At the HISS level, O vacancy in amorphous In–Zn–O with a cation ratio In:Zn of 1:5 (remark: a learned potential made the glass; not checked against measurements; some of its traps are shallow in r2SCAN, and may ionise in a larger cell) shows a standard deviation over samples of the transition level (+2/0, between each charge's most stable site) of 0.21 eV.
At the HISS level, a-In-Ga-Zn-O (In:Ga:Zn = 1:3:2) containing an H_i defect (remark: a learned potential made the glass; not checked against measurements; some of its traps are shallow in r2SCAN, and may ionise in a larger cell) shows a standard deviation over samples of the transition level (+1/-1, between each charge's most stable site) of 0.16 eV.
At the HSE06 hybrid DFT level, a-In-Ga-Zn-O (In:Ga:Zn = 5:1:6) containing an H_i defect (remark: a learned potential made the glass; not checked against measurements; the RPA puts such levels lower in energy) shows a standard deviation over samples of the transition level (+1/-1, between each charge's most stable site, counting only the hydride at -1) of 0.11 eV.
According to HSE06 (relaxed in HSE06), hydrogen interstitial defect in a-In-Ga-O, In/Ga = 3/1 (remark: a learned potential made the glass; not checked against measurements; the RPA puts such levels lower in energy; some of its traps are shallow in r2SCAN, and may ionise in a larger cell) has a standard deviation over samples of the transition level (+1/-1, between each charge's most stable site) of 0.12 eV.
At the HSE06 (relaxed in HSE06) level, interstitial H in amorphous In-Ga-Zn oxide (In:Ga:Zn = 2:3:1) (remark: a learned potential made the glass; not checked against measurements; the RPA puts such levels lower in energy; some of its traps are shallow in r2SCAN, and may ionise in a larger cell) shows a standard deviation over samples of the transition level (+1/-1, between each charge's most stable site) of 0.17 eV.
At the HSE06 (relaxed in HSE06) level, V_O in amorphous In-Ga-Zn-O (In:Ga:Zn = 1:2:1 at. ratio) (remark: a learned potential made the glass; not checked against measurements; the RPA puts such levels lower in energy) shows a standard deviation over samples of the transition level (+2/0, between each charge's most stable site) of 0.19 eV.
At the HISS level, a-In-Ga-Zn-O (In:Ga:Zn = 2:2:1) containing an H_i defect (remark: a learned potential made the glass; not checked against measurements; some of its traps are shallow in r2SCAN, and may ionise in a larger cell) shows a standard deviation over samples of the transition level (+1/-1, between each charge's most stable site) of 0.21 eV.
According to r2SCAN meta-GGA, hydrogen interstitial defect in a-In-Zn-O, In/Zn = 1/2 (remark: a learned potential made the glass; not checked against measurements; the RPA puts such levels lower in energy) has a standard deviation over samples of the transition level (+1/-1, between each charge's most stable site, counting only the hydride at -1) of 0.10 eV.